r2SCAN on HSE06 geometries run on h-BN, B vacancy complexed with the N vacancy, at the measured lattice, charge -1, spin 1/2, about C2v symmetry, nucleus: B with 3 N at 1.44 to 1.47 Å, 3.81 Å from the atom with the most spin, mean of 2 alike finished: boron-11 quadrupole coupling constant (QCC) = 3.68 MHz, Voronoi spin population of the atom = 0.004 electrons